Simulation summary

We ran r2SCAN on carbon diffusing interstitially in Os (P6_3/mmc) (remark: this method missed its lab check on diffusivities) and found that its migration barrier for diffusion along [001] (without zero-point energy) is 1.38 eV and its migration barrier for diffusion along [001] (with zero-point energy) is 1.38 eV.
When hydrogen diffusing interstitially in NbSi2 (P6_222) is calculated with PBEsol on rescaled r²SCAN geometries (remark: not checked against measurements), the migration barrier for diffusion along [001] (without zero-point energy) is 0.49 eV and the migration barrier for diffusion along [001] (with zero-point energy from r2SCAN) is 0.46 eV.
We ran RPBE on rescaled r²SCAN geometries on phosphorus diffusing interstitially in NTi2 (P4_2/mnm) (at the energy minimum P displaces one N atom and sits on its lattice site) (remark: not checked against measurements; the lowest interstitial has a host atom off its site, which may take a high barrier to reach; in the undisturbed crystal it would dissolve less, bind to vacancies more strongly and perhaps move faster; a lower path may have been missed; reaching this path from the most stable site may cost more) and found that its migration barrier for diffusion along [001] (without zero-point energy) is 0.63 eV and its migration barrier for diffusion along [001] (with zero-point energy from r2SCAN) is 0.60 eV.